TaNb$_3$Ni$_8$Cu$_4$ (space group Fmm2), at a pressure of 2.5 GPa | r²SCAN | length of lattice vector a: 8.573 Å | b-axis lattice constant: 10.38 Å | lattice parameter c: 8.806 Å | density ρ: 10.03 g/cm^3 | average nearest-neighbor distance ⟨d$_{NN}$⟩: 2.488 Å | shortest Ni–neighbor distance in the first coordination shell: 2.472 Å
La$_4$CoAg$_2$ (space group C2/m), at a pressure of 6 GPa | GGA-PBEsol | length of lattice vector a: 11.14 Å | b-axis lattice constant: 4.989 Å | lattice parameter c: 6.229 Å | density ρ: 8.534 g/cm^3 | average nearest-neighbor distance ⟨d$_{NN}$⟩: 2.640 Å | shortest Co–neighbor distance in the first coordination shell: 2.514 Å
GeAs$_2$Te$_4$ (space group R-3m), uniaxial strain ε = -1% along [11-20] | rev-vdW-DF2 | length of lattice vector a: 4.120 Å | lattice parameter c: 39.80 Å | density ρ: 6.276 g/cm^3 | average nearest-neighbor distance ⟨d$_{NN}$⟩: 2.895 Å | shortest As–neighbor distance in the first coordination shell: 2.849 Å | longest As bond length in the first coordination shell: 3.015 Å [expt.: unstrained GeAs2Te4 (trigonal, R-3m): a = 4.083, c = 40.38 Å, density = 6.26 g/cm³ (X-ray density)]
MgZnNa4Si2Se8 (space group Amm2) | HSE | length of lattice vector a: 7.969 Å | b-axis lattice constant: 7.967 Å | lattice parameter c: 13.55 Å | density ρ: 3.358 g/cm^3 | average nearest-neighbor distance ⟨d$_{NN}$⟩: 2.449 Å | shortest Mg–neighbor distance in the first coordination shell: 2.597 Å